Computed values

* F_O defect in a-Ga-Zn-O (Ga/Zn = 1/5), O site, original bond lengths 1.80 Å (Ga), 1.89 Å (Zn), 1.98 Å (Zn): r²SCAN (remark: a learned potential made the glass; not checked against measurements; one site in one model) Fermi level, counted upwards from the conduction band minimum, at which the ion takes two electrons and parts into a neutral O vacancy and a distant ion (charge +1) 0.61 eV
* amorphous In-Ga oxide (In:Ga = 1:5), O atom (bonded to 1 In and 2 Ga; to 3 Ga without the defect; 3.51 Å from the defect) at interstitial H (charge -1; as H on metal; nearest metals Ga at 1.5 Å, Ga at 2.7 Å, Ga at 2.9 Å, In at 3.2 Å and Ga at 3.3 Å): LAK on r²SCAN geometries (remark: such values missed their lab check; a learned potential made the glass; usually not the lowest form at this charge; includes a lasting rearrangement of the glass) ¹⁷O QCC (C_Q) 6.02 MHz
* cubic yttria (Ia$\bar{3}$), pair made of a substitutional aluminum impurity at the yttrium site and a substitutional nitrogen impurity at the oxygen site (Al$_{\mathrm{Y}}$–N$_{\mathrm{O}}$), charge +2, spin 1/2, on the Y site with 6 O at a mean 2.28 Å, about C1 symmetry, nucleus: Al with 3 O at 1.78 to 1.81 Å and 1 N at 1.92 Å, part of the defect, 1.92 Å from the atom with the most spin: PBEsol on HSE06 geometries (remark: the sign means little, as η is near 1) ²⁷Al quadrupolar coupling constant -5.84 MHz
* bond cleavage in SiH$_2$Cl$_2$* giving SiHCl$_2$* + H* on Si-terminated C54-TiSi$_2$(111) after preadsorption of 5.9 I atoms nm⁻², lateral cell area: 1.36 nm²: RPBE//rev-vdW-DF2 (remark: the surface itself rearranges; the layer rearranges into a lower form than its reference; the layer has a lower arrangement that the search missed; counts from the reactant's rearranged layer; the top may be too high, as its layer is in a higher form than the reactant's; the reactant is unbound in this method, so this means little) forward activation barrier from the adsorbed reactant 1.57 eV
* Sb(N(CH$_3$)$_2$)3 + OH → Sb(CH$_3$NCH$_2$)(N(CH$_3$)$_2$)2 + H$_2$O in the gas phase: PW6B95-D3(BJ)//ωB97X-D3(BJ) H(products) − H(reactants) at 298 K -117.8 kJ/mol
* HF attack on the germanium model cluster GeH$_2$(GeH$_3$)-GeH$_3$ with Ge–Ge bond rupture in aqueous solution, without additional explicit water molecules, etchant 1 mol L⁻¹, direct path (no adduct): ωB97M-V/C-PCM//B3LYP-D4 (remark: this method missed its lab check; ωB97M-V's barriers for Ge and SiGe are far above those from measured etch rates) maximum Gibbs energy rise from the reactants or any minimum to a later transition state at 25 °C 213.7 kJ/mol, lg(k/s⁻¹) per bond from Eyring theory at 25 °C and c(etchant) = 1 mol/L -24.6
* α-Al2O3 (R-3c), F on O's site next to a vacancy of O, net spin 0 μB at charge -1 and 1 μB at charge -2: r²SCAN (remark: the same atoms are lower as another defect; this method missed its lab check) (-/2-) defect level above the top of the valence band 7.13 eV, (-/2-) defect level below the bottom of the conduction band 0.02 eV
* TiN(111), with a full layer of NH in the places of the next N, reaction N-H* + AlMe3 → N-AlMe2* + CH4 (first ligand exchange), 0.93 nm² cell: r²SCAN+rVV10 ΔE$_{ZPE}$ of the intrinsic activation barrier (adsorbed state → TS) -0.08 eV, ZPE correction to the apparent activation barrier, measured from the separated reactants 0.00 eV, ΔZPE_ads before reaction 0.08 eV, ΔE$_{ZPE}$ of the overall reaction, from separated reactants to separated products 0.06 eV
* gas-phase dissociation AlCl2(dmae) → AlCl2 + dmae, dmae: 2-dimethylaminoethoxo: CCSD(T)//ωB97X-D3(BJ) (remark: not checked against measurements) bond dissociation energy at 0 K 6.31 eV
* AbC AbC-stacked HfSSe/HfS$_2$ heterobilayer with HfSSe on top, ordered Se-Hf-S from the bottom, anion positions in capital letters, lowest plane first, strained to remove the lattice mismatch: HSE06 on r²SCAN+rVV10 geometries (remark: not checked against measurements) theoretical band-gap energy 1.37 eV
* h-boron nitride, pair made of a substitutional beryllium impurity at the boron site and interstitial hydrogen (Be$_{\mathrm{B}}$–H$_{\mathrm{i}}$), at the experimental lattice constant, q = 0, point group Cs: r²SCAN length of the defect's H-N bond 1.029 Å, d(H···N) from the defect H to the closest acceptor it faces 2.38 Å, net μ$_{spin}$ 0 Bohr magnetons
* rutile TiO2 (P42/mnm), Mn on Ti's site, charge +1, spin 2, about C1 symmetry, nucleus: Ti with 6 O at 1.91 to 2.07 Å, 2.92 Å from the atom with the most spin, mean of 2 alike: PBEsol on HSE06 geometries (remark: hardly checked against measurements for such a metal; a lower, rearranged state exists) ⁴⁷Ti Fermi contact term a$_{iso}$ -1.82 MHz, dipolar hyperfine constant T for ⁴⁷Ti (A∥ = a$_{iso}$ + 2T) -0.23 MHz
* p(2×2)-O on Ru(0001) at a quarter monolayer in hcp hollows, band of the C-H stretch of CH bonded to two C and Pt (the higher in wavenumber of 2 such; 3 modes per cell) at the reacting site after the step Pt(MeCp)Me3 → Pt(MeCp)Me2* + Me*, A$_{cell}$ = 1.0 nm²: rev-vdW-DF2 (remark: such values missed their lab check in r2SCAN+rVV10; the product may have lower forms) intensity-weighted band centre (harmonic) 3141 cm^-1
* α-quartz SiO$_2$(0001) with 9.7 geminal silanols per nm² after 9.7 OH per nm² were exchanged for Cl, one impact of a neutral 25 eV Ar atom, polar angle 0°, aim 0.1 Å from highest Si, trajectory clearing Cl at 1.5 Å above the top by 1.31 Å and Si at the top by 0.10 Å, T$_{slab}$ = 0 K, at F$_{max}$ on the projectile: r²SCAN molecular dynamics (remark: one trajectory, not a mean) force experienced by the projectile 20.7 eV/Å, projectile–Cl nearest-neighbor distance 1.90 Å, projectile depth below the topmost host atom (negative if above) -2.56 Å, kinetic energy of the projectile 14.94 eV
* bromellite (beryllium oxide), substitutional gold impurity at the beryllium site (Au$_{\mathrm{Be}}$): r²SCAN with HSE06 band edges (remark: this method missed its lab check on levels) ZPL energy for electron capture by the 0 charge state 5.95 eV, reorganisation energy λ for electron capture by a centre of charge 0 1.17 eV, mean phonon energy of the q → q − 1 electron-capture transition with q = 0 93 meV, lower bound on the HR factor for electron capture at charge 0 12.6, classical barrier height E$_b$ for radiationless electron capture at defect charge 0 4.88 eV, PL band width W(300 K) for electron capture by the 0 state 0.80 eV
* clean (0001) surface of β-Si$_3$N$_4$, surface Si atom (bonded to 3 N, and to As of the adsorbate; 0.3 Å below the adsorbate-free surface's top heavy atom) beside reacted AsH3 (split into AsH (on N and Si), H (on Si) and H (on N)), adsorbate coverage of 0.67 per nm²: HSE06 ΔSCF on r²SCAN+rVV10 geometries (remark: its lab check passed, but had no case like this; the surface is metastable, as it has a lower form; other products may be lower) Si 2p3/2 BE (vs. E$_{vac}$ of the adsorbate-free surface, one-point calibration to experiment) 106.64 eV, E$_B$(Si 2p3/2) − E$_B$(substrate Si 2p3/2) -0.17 eV
* SiH$_3$-SiH$_3$ + HF reaction in water (Si–Si cleavage, cluster model of Si), associative attack at 1 molar etchant, with 6 more water molecules included explicitly: r²SCAN-D4/SMD//B3LYP-D4 (remark: this method missed its lab check; the change with temperature is unreliable) lg(k/s⁻¹) per bond from Eyring theory at 80 °C and c(etchant) = 1 mol/L -2.5
* splitting of the Ti–N bond of Ti(OH)$_3$-NHTi(OH)$_3$ (a molecular model of the oxidised surface of titanium nitride) on reaction with HF in water, 3 additional explicit water molecules, 1 M etchant, pathway in which the metal first binds the incoming group: PBE0-D3(BJ)/SMD//B3LYP-D4 (remark: this method missed its lab check; no saddle was found, so a constrained structure stands in for it; includes the metal's uptake of water; the metal may hold too few waters; forms with a further bridge, which can be much lower, were left out) ΔG of TS2 vs. separated reactants (Ti–N cleavage, 25 °C) -32.1 kJ/mol
* a-Ga$_2$O$_3$, O atom (neighbours Ga at 1.84 Å (which has 4 O), Ga at 1.96 Å (4 O), Ga at 2.08 Å (6 O); 2.44 Å from the defect) at interstitial H (charge -1; as H on metal; nearest metals Ga at 1.6 Å, Ga at 1.9 Å, Ga at 2.9 Å, Ga at 3.0 Å and Ga at 3.4 Å): r²SCAN (remark: not checked against measurements; a learned potential made the glass; usually not the lowest form at this charge; includes a lasting rearrangement of the glass; without the cell's charged background, about 0.2 eV higher per unit of positive charge; with the core hole its sign may differ) O 1s binding energy shift without final-state effects, relative to the O average in the defect-free film -0.63 eV, initial-state ΔBE(O 1s) vs. the same atom without the defect -0.63 eV
* 4H-silicon carbide, pair made of a substitutional titanium impurity at the silicon site and a carbon interstitial (Ti$_{\mathrm{Si}}$–C$_{\mathrm{i}}$), 4H polytype, charge +1, spin 1/2, on the quasi-cubic site of Si, about Cs symmetry, nucleus: Si with 4 C at 1.84 to 1.89 Å, 3.26 Å from the atom with the most spin, mean of 2 alike: HSE06 (remark: this charge is never the stable one; the isotropic part lacks core polarization) weakest principal silicon-29 hyperfine coupling -7.51 MHz, median-magnitude eigenvalue of A(²⁹Si) -7.82 MHz, ²⁹Si A-tensor eigenvalue of greatest magnitude -9.87 MHz
* non-crystalline Hf$_{0.5}$Zr$_{0.5}$O$_2$ layer over a non-crystalline SiO$_2$ underlayer, Si atom (bonded to 4 O at 1.60 to 1.65 Å; 3.4 Å from the defect's centre; 2.3 Å into the amorphous SiO2 from the interface) at interstitial H (charge +1; 2.0 Å into the amorphous SiO2 from the interface) in a stack: HSE06 (remark: one small model of the interface) q_Si (IAO, ground state) 1.80 e
* MFM capacitor at V = 0 (film: Pca21 ZrO$_2$ (001), both electrodes: Mo (110)), 8 cation planes thick, bcc Mo strained to fit the film, abrupt single-domain model, polarization counted from cubic fluorite, with 1 O added for each outermost cation at its top interface: r²SCAN+rVV10 (remark: not checked against measurements) change in mean electron barrier of both interfaces on polarization reversal (P$_{up}$ − P$_{down}$) -0.14 eV, top electrode (TE) bias at which neither polarisation direction is energetically favoured (first-order approximation) 0.33 V
* diamond(100)-(2×1), with one H on each dimer atom, after adsorbing 2.0 HF per nm², 1.01 nm² cell: r²SCAN+rVV10 (remark: a rebuilt layer, which a real surface needn't reach; from a provisional projection) mean ICOHP per F-C bond, added F with 1 C neighbors -10.26 eV, average F–C ICOBI of added F atoms coordinated to 1 C 0.79
* Co/Ge(100)-p(2×2) (single adatom, clean surface with buckled dimers), reacted surface configurations included: r²SCAN+rVV10 (remark: this method missed its lab check; may include a change of the surface itself; an atom lies within the surface; it reacts with the surface, and a lower structure may well be missing) energy gain on adsorption of an isolated atom, E(slab) + E(free atom) − E(adatom/slab) 4.41 eV